| formula | system | theory | net spin on all the Hf atoms [electrons] | net spin on all the O atoms [electrons] | net spin on all the Sc atoms [electrons] | net spin on all the Zr atoms [electrons] |
|---|---|---|---|---|---|---|
| monoclinic HfO$_2$ | (Zr$_{Hf}$ + Sc$_{Hf}$) complex, q = +1, S = 1, approximate C1 symmetry | r2SCAN on HSE06 geometries | -0.06 | 2.08 | -0.02 | 0.00 |